DFT results

1. orthorhombic TiNiGe (Pnma, no. 62), +2% uniaxial strain along [010], other dimensions held: r2SCAN+rVV10 calculated VBM–CBM gap 0.00 eV
2. CsBeBr2Cl (Cmc21): PET-OMAD-S (machine-learned potential) atomic volume 32.0 Å³ per atom
3. orthorhombic CsRb2KH4 (Cmmm, no. 65): DFT-LDA atomic volume 24.2 Å³ per atom
4. tetragonal MgZnPb2As4 (I-4, no. 82): HSE (remark: doubtful: it includes the strain energy of another functional's geometry) enthalpy of formation -0.16 eV per atom
5. tetragonal AuAlI4 (I-4, no. 82): HSE (remark: without LO-TO splitting) highest phonon wavenumber at q = 0 (without LO–TO splitting) 330 1/cm
6. tetragonal BeH2 (I-42d, no. 122): HSE calculated lowest direct bandgap 7.087 eV
7. tetragonal Cu4MnSe4 (I-42m, no. 121), at 16 GPa: GGA-PBEsol atomic volume 16.0 Å³ per atom
8. rhombohedral ZnCd4S2Se3 (R3m, no. 160), +2% biaxial strain in the (0001) plane, other dimensions held: DD-r2SCANH calculated lowest direct bandgap 1.892 eV
9. tetragonal Ru2Ga3 (I4/mmm, no. 139): MACE-MPA-0 (machine-learned potential) (remark: without LO-TO splitting) highest phonon wavenumber at q = 0 (without LO–TO splitting) 212 1/cm
10. rhombohedral BaSrCl4 (R-3m, no. 166): r²SCAN ε(0) 7.5
11. rhombohedral CdZnSSe (R3m, no. 160), -4.5% uniaxial strain along [0001], other dimensions held: r²SCAN strain-induced change in total energy 19.07 meV atom⁻¹, σ (uniaxial, tension positive) -5.484 GPa
12. hexagonal FeB2 (P63/mmc, no. 194): HSE lowest optical-branch frequency at the BZ center (negative for an imaginary mode) 278.4 1/cm